Formula	Space group	System	Theory	Remark	Result
rhombohedral GeP	#166	keeping the SiP lattice	r²SCAN+rVV10	-	electronic density of states near the Fermi level (within about 0.2 eV) 0.036 states/eV per atom
monoclinic Co₂Pd₃Pt₄	#12	-	DFT-r2SCAN	-	electronic density of states near the Fermi level (within about 0.2 eV) 0.826 states/eV per atom; electron spin polarization in an energy window around E_F -39.56 %; largest single-site spin moment (m_max) 2.241 μB
SiSb	R3m	-	DFT (LDA)	-	mean atomic volume 26.8 Å³/atom
Sn4GeS4Se6	P3m1	+2.4% uniaxial strain along [0001]	rev-vdW-DF2	-	mean atomic volume 24.7 Å³/atom
trigonal BaTiRuO₆	#162	-	SevenNet-0 (machine-learned potential)	-	arithmetic mean of the Voigt and Reuss shear moduli 21.61 GPa; Young's modulus (Voigt–Reuss–Hill average) 58.70 GPa; maximum phonon frequency at Γ (simulation cell) 632.5 cm^-1; energy relative to the P312 ordering 74.43 meV atom⁻¹; VRH Poisson's ratio 0.358; polycrystalline longitudinal elastic wave velocity v_l 4.633 km s⁻¹
orthorhombic C₆H₁₈AlCl₃N₂	#62	uniaxial ε_[100] = +2%, ε_⊥ = 0	B1WC	-	calculated minimum direct energy gap 7.341 eV
tetragonal Fe₂Rh₅Pd	#139	-	BEEF-vdW	-	E_f -0.03 eV atom⁻¹
monoclinic Ge₆SSe₄Te	#8	at 4.5 GPa	DFT-HSE06	-	mean atomic volume 21.4 Å³/atom
tetragonal ordered AlP₀.₄As₀.₆	#119	-	mBJ	-	energy at which optical absorption first reaches 10 per micrometre 3.727 eV; optical reflectivity at a wavelength of 589 nm 24.31 %; n at 589 nm 2.945; optical constant k at λ = 589 nm 0.000; n at 193 nm 1.581; optical constant k at λ = 193 nm 2.884
monoclinic Zr₃VAu₂	#8	-	DFT-r2SCAN	-	mean atomic volume 19.5 Å³/atom
KInP2S7	C2	at 0.5 GPa	DFT (LDA)	-	electron effective mass 1.01 m_e
tetragonal Ni₅GaSe₂	#139	-	rVV10	-	electronic density of states near the Fermi level (within about 0.2 eV) 0.584 states/eV per atom
tetragonal TiTa₃Nb₂Ru₆	#99	-	optB88-vdW	-	calculated band-gap energy 0.00 eV
Cs2CdPbO4	P-1	-	DFT-PBEsol	-	electron effective mass 0.33 m_e
hexagonal Hf₄Si₂GeZn	#187	-	PET-MAD-S 1.6 (machine-learned potential)	-	mean atomic volume 19.6 Å³/atom
monoclinic Pt₂MoS₆	#12	-	rVV10	-	mean atomic volume 20.4 Å³/atom
monoclinic NbAl₆	#12	-	PET-OMAD-S (machine-learned potential)	without LO-TO splitting	highest optical phonon frequency at Γ 346 cm^-1
orthorhombic Ge₂Si₂C	#44	-	GFN1-xTB (tight binding)	-	mean atomic volume 18.4 Å³/atom
trigonal AgHf₂N₃	#164	keeping the NaHf₂N₃ lattice	DFT-r2SCAN	-	C44 -39.56 GPa
tetragonal Ti₂Ru₄Ni₂Al₃Si	#107	-	DFT-r2SCAN	-	lattice constant a 4.269 Å; cell parameter along the c axis 17.28 Å; mass density 7.658 g/cm³; average nearest-neighbor distance 2.539 Å; shortest Al–neighbor distance in the first coordination shell 2.527 Å; largest Al–ligand distance in the first coordination shell 3.020 Å
hexagonal RaO	#186	-	GAM	-	mean atomic volume 30.0 Å³/atom
orthorhombic AgCoNi₂	#44	-	DFT-PBEsol	-	mean atomic volume 12.0 Å³/atom
trigonal Al₃NiPt	#156	-	DFT-PBEsol	-	min. optical phonon freq. at Γ (imag. as negative) 149.9 cm^-1
trigonal Bi₂Te₃	#164	under biaxial strain of -2% in the (0001) plane	GFN1-xTB (tight binding)	-	energy difference ΔE with respect to the unstrained lattice 3.954 meV atom⁻¹; average of the two in-plane principal stresses (tension taken as positive) -1.081 GPa
trigonal In₂Ga₃Al₃As₈	#156	P3m1 ordered phase, 20% dissimilar pairs	DFT-HSE06	-	E_f -0.48 eV atom⁻¹
Ti3Cu2NiGa2Al	Amm2	-	SevenNet-0 (machine-learned potential)	-	E_f -0.44 eV atom⁻¹
triclinic C₆H₁₄Fe₂N₄O₄Te₂	#2	-	rVV10	-	E_f -0.24 eV atom⁻¹
CrPt2Ag	P4/mmm	-	SevenNet-l3i5 (machine-learned potential)	-	compression modulus 172 GPa
trigonal IrAgCu₂Co₄	#156	-	mBEEF	-	electronic density of states near the Fermi level (within about 0.2 eV) 0.525 states/eV per atom; electron spin polarization in an energy window around E_F -43.41 %; largest single-site spin moment (m_max) 2.025 μB
rhombohedral LiSnAs	#166	-	rev-vdW-DF2	-	mean atomic volume 22.5 Å³/atom
monoclinic Ni₂AuAl₅	#3	-	SevenNet-l3i5 (machine-learned potential)	-	E_f -0.33 eV atom⁻¹
monoclinic Mo₄Mn₅CrNi₂	#12	-	DFT-PBEsol	-	electronic density of states near the Fermi level (within about 0.4 eV) 1.022 states/eV per atom; arithmetic mean of the Voigt and Reuss shear moduli 140.2 GPa; Young's modulus (Voigt–Reuss–Hill average) 363.2 GPa; VRH Poisson's ratio 0.295; polycrystalline longitudinal elastic wave velocity v_l 7.111 km s⁻¹; transverse wave speed c_T in a polycrystalline solid 3.832 km s⁻¹